Simulation summary

Q: What does r2SCAN give for YScGa4N6 (space group #8) (biaxially strained by -0.8% in the (100) plane)?
A: The longest distance from Sc to its first shell of neighbours is 2.142 Å and the strain normal to the (100) plane is 0.801 %.

Q: What does PBEsol give for alpha-LiAlO2 (space group R-3m) (-2.4% biaxial strain in the (0001) plane)?
A: The strain normal to the (0001) plane is 0.591 %.